Calculations on the manganese iron silicide Mn<sub>2</sub>FeSi [P4/mmm] with PBEsol+SOC yield a density of electronic states g(E) within roughly 0.2 eV on either side of the Fermi level of 0.708 states/eV per atom, a largest local spin magnetic moment μ<sub>spin</sub> of 1.908 Bohr magnetons and a magnitude of the largest atomic orbital magnetic moment of 0.047 Bohr magnetons.
With DFT (PBEsol), we obtain for Mg2Y3Sn [P-3m1] (+2.4% biaxial strain in the (0001) plane, other dimensions held) a density of electronic states g(E) within roughly 0.2 eV on either side of the Fermi level of 0.760 states/eV per atom, a ΔE vs. the undeformed cell of 12.47 meV atom⁻¹ and a mean in-plane normal stress in the tension-positive convention of 3.109 GPa.